DFT results

formula  space group  system  functional  remark  result
bare NiAl(110)  -  Al atom (bonded to 3 C, and to 2 Ni and Al of the surface) of intact adsorbed AlMe3, coverage 1.08 per nm²  RPBE ΔSCF on r2SCAN+rVV10 geometries  its lab check passed, but had no case like this; its calibration, in a metal, may not carry over  Al 2p3/2 binding energy (referenced to the Fermi level, calibrated to one measured line) 72.41 eV
hydrogenated amorphous silicon carbide (SiC:H) with 42% H (modelled as Si40C44H60)  -  one Xe atom, at one cell's bottleneck, centred 1.04 Å from the nearest atom of the undisturbed glass, closest contact Xe to H 2.36 Å  PBE0-D3(BJ) on r2SCAN+rVV10 geometries  not checked against measurements; the glass is a bond-switching model; the top is approximate, as no saddle converged  energy barrier for permeation from the gas phase to the highest saddle point on the most favourable path through the glass 3.88 eV; diffusion barrier (highest point on the lowest-barrier path through the glass, relative to the lowest-energy site) 3.47 eV
amorphous SiO2 surface bearing 4.1 Si-CH3 groups per square nanometer  -  etch step (*O)3Si(CH3) + H2O(g) → (*O)3Si(OH) + CH4(g) (H2O replacing CH3), Si site with initial Si-O bond lengths of 1.61, 1.64 and 1.66 Å and Si-C of 1.84 Å, cleavage of the 1.84 Å bond, 1.45 nm² surface cell  r2SCAN+rVV10  not checked against measurements; one patch of a glass that a learned potential made; one site of one small amorphous model  binding energy of the reactant to the surface (negative if bound) -0.39 eV
single Co adatom on Co(0001) with 25% of the surface-layer atoms replaced by Bi  -  -  RPBE  the added element's arrangement is assumed  shortest adatom–Co bond length at the saddle point of the hop with the lowest activation energy 2.14 angstrom; saddle-point height over the outermost atom of the clean surface, lowest-energy hopping path 0.53 angstrom; Bader charge at the saddle point for the most favorable hop 0.03 e; absolute Hirshfeld spin moment of the adatom at the saddle point of the easiest hop 1.83 Bohr magnetons
a-In–Ga–Zn–O with cation ratio In:Ga:Zn = 1:1:4  -  In atom (neighbours O at 2.15, 2.16, 2.18, 2.23, 2.24 and 2.38 Å; nearest metal Ga at 3.04 Å; 5.19 Å from the defect) at an O vacancy (charge +1; the missing O was bonded to 1 In, 1 Ga and 1 Zn; nearest metals In at 1.9 Å, Zn at 2.2 Å, Ga at 2.8 Å, Zn at 3.1 Å and Zn at 3.3 Å)  r²SCAN  a learned potential made the glass; it may ionize in a larger cell; this form is never the stable one in HSE06  spin-up minus spin-down s-electron count in the atomic PAW sphere 0.005 electrons; p-projected spin density integrated over the atomic PAW sphere 0.001 electrons; d spin density integrated over the atom's PAW sphere 0.000 electrons
hydrogen interstitial defect in a-Ga-Zn-O, Ga/Zn = 1/5  -  charge -1 (hydroxyl), O–Zn bond lengths 2.06, 2.07 and 2.10 Å, H to next O 2.11 Å  r²SCAN  a learned potential made the glass; this method's wavenumbers just missed their lab check  harmonic O-H stretching frequency 3604 1/cm; O–H bond length 0.970 angstrom; net Bader charge of H 0.57 e
thermal ALD of TiSi2 on Si-terminated C49-TiSi2(021) (axes a < c < b) from Ti(N(CH3)2)4, then SiCl4, then H2  -  doses: 10 Pa for 2 s then 100 Pa for 10 s then 100 Pa for 10 s, with 5 s purges  a mean-field microkinetic model on optB88-vdW//rev-vdW-DF2 (worse than guessing on published processes)  this model missed its lab check; the model has no sink for the precursor's carbon, so any that stays limits growth; no growth of TiSi2, with solid TiN favoured; that may be false, as this functional puts deposition too far uphill  net per-cycle Si growth at 400 °C 0.00 atoms/nm²; net per-cycle Ti growth at 400 °C 0.00 atoms/nm²
the second transition state in the aqueous oxidation of the Ge-H bond of Ge(GeH3)F2-H (a cluster model of germanium) by HO2⁻  -  3 further explicit waters, etchant at 1 mol/L, multistep oxidation; at this point: H-O forms, Ge-H breaks, O-O breaks and H transfer  ωB97M-V/SMD//B3LYP-D4  probably too high, as this functional overestimates saddles with a long O-O bond  Wiberg index of the scissile Ge–H bond to the leaving group 0.54; IAO-derived charge of the germanium center 1.22 e; charge of the departing H atom in the intrinsic atomic orbital basis -0.05 e
A15 GeMo3  Pm-3n  relaxed using the r2SCAN functional  r²SCAN  -  vF (Fermi-surface average) 6.46 ×10⁵ m/s
gaseous H2CS  -  name: thioformaldehyde  r2SCAN-D4//ωB97X-D3(BJ)  not checked against measurements  vertical electron affinity (VEA) 0.45 eV; AEA 0.72 eV; vertical detachment energy of the anion 0.82 eV
O vacancy with added NH near the a-HfO2/a-In2O3 interface  -  1.3 Å from interface 1 on the amorphous In2O3 side  TASK  one site in one model; a metastable level in HSE06; the glass itself may hold the carrier; the same calculation in HSE06 missed its lab check  +1/0 trap level above the valence band edge of amorphous In2O3 0.68 eV
non-crystalline TiSi2O6  -  reaction Ti-O + H2O → Ti-OH + H-O of one molecule with one Ti-O bond, for cleavage of one typical Ti–O bond of length 1.8 Å, Ti center bound to 5 O, departing O bound to 1 Si and 1 Ti, Ti–O–Si angle 123°  r2SCAN+rVV10  barely checked against measurements; a learned potential made the glass; probably about 0.2 eV too low, to judge by coupled cluster on molecules; the search is unsure in glasses with a metal; the attacked bond doesn't fully break; a higher saddle may lie on the way  saddle-point energy (isolated molecule + pristine glass taken as zero) 0.46 eV